{"compound": "SnSSe", "space_group": "P3m1", "system": "Bi_Se, under -1.2% of biaxial strain in the (0001) plane, 1 in 9", "method": "PBE+D3(BJ)", "remark": "doubtful: the moment doesn't fit the electron count, so bands are partly filled on this k-mesh", "total magnetic moment per cell [Bohr magnetons]": 0.539, "largest atomic spin magnetic moment [Bohr magnetons]": 0.079}
{"compound": "wakefieldite (YVO4)", "system": "Ti_V, 1 in 6", "method": "LDA", "total magnetic moment per cell [Bohr magnetons]": 1, "largest atomic spin magnetic moment [Bohr magnetons]": 0.134}